Ba2Sr2ZnHgBi4 [Cm]
functional: r2SCAN
energy of formation: -0.89 eV per atom

Mg6AgAl [I4/mmm], (100) surface, 11.2 Å film
functional: MACE-MPA-0 (machine-learned potential)
surface energy: 0.70 J/m²

chalcopyrite cadmium tin diarsenide [I-42d, No. 122], point defect Sb(Sn), 1 in 8
functional: r2SCAN
mean distance from the doped site to its 4 nearest neighbours: 2.685 Å

tetragonal BaGa [I4/mmm, No. 139]
functional: optPBE-vdW
remark: doubtful: the cells may differ in a second way, such as a distortion that only some of them made, so their differences needn't come from the stated change
density of states within about 0.4 eV of the Fermi level: 0.762 states/eV per atom

monoclinic Hf3Ni2Si4 [C2/m, No. 12], (110) surface plane, 10.7 Å film
functional: HSE06
density of states within about 0.2 eV of the Fermi level: 0.243 states/eV per atom

orthorhombic IrCo3Si2 [Pmc2_1, No. 26]
functional: SOGGA
density of states within about 0.4 eV of the Fermi level: 0.898 states/eV per atom
spin polarisation near the Fermi level: -16.45 %
largest spin moment on one atom: 0.844 μB

L12 NbRu3 [Pm-3m, No. 221], point defect La(Nb), 1 in 8
functional: PET-OMat-S (machine-learned potential)
substitution energy: 2.08 eV

Pb6SeS3Te2 [C2]
functional: r2SCAN
energy of formation: -0.58 eV per atom

trigonal La3Rh2PtSn3 [P31m, No. 157], point defect v(Sn)[0], 27-atom cell, from the pure elements
functional: PET-MAD-S 1.6 (machine-learned potential)
defect formation energy: 2.02 eV

Hf3Ru2Ni [P4/mmm]
functional: r2SCAN
bulk modulus: 189 GPa

orthorhombic beryllium silicon nitride [Pna2_1, No. 33], point defect Pt(Be), 1 in 8
functional: PBEsol
net spin moment of the cell: 2 μB
largest spin moment on one atom: 0.791 μB

tetragonal Sc5RhGa4 [P4/mmm, No. 123], (101) surface plane, 12.9 Å film
functional: WC
work function: 2.92 eV

hexagonal Ca3MnGa3Ge2 [P-62m, No. 189], (10-10) surface plane, 6.0 Å film
functional: r2SCAN
density of states within about 0.2 eV of the Fermi level: 0.624 states/eV per atom
spin polarisation near the Fermi level: 15.65 %
largest spin moment on one atom: 4.144 μB

triclinic In3S4 [P-1, No. 2]
functional: r2SCAN
density of states within about 0.4 eV of the Fermi level: 0.184 states/eV per atom

orthorhombic TiAuZnGa [Pmmm, No. 47], point defect Cu(Zn), 1 in 8
functional: r²SCAN+SOC
density of states within about 0.4 eV of the Fermi level: 0.577 states/eV per atom

trigonal Ta3TiC2Sn2 [P3m1, No. 156], point defect N(i)[0], 32-atom cell, from the pure elements
functional: HSE06
remark: doubtful: it includes the strain energy of another functional's geometry
defect formation energy: 1.64 eV